Calculated properties

DFT-PBEsol gives SnSrAg₂S₄ [C2/m] a V/N of 20.5 Å3/atom.

vdW-DF-C09 gives CsCl-type LiAg [Pm-3m] (-2% uniaxial strain along [110]) a density of electronic states g(E) within roughly 0.2 eV on either side of the Fermi level of 0.292 states/eV per atom, a strain energy of 1.188 meV/atom and a uniaxial stress (+ tensile, − compressive) of -1.031 GPa.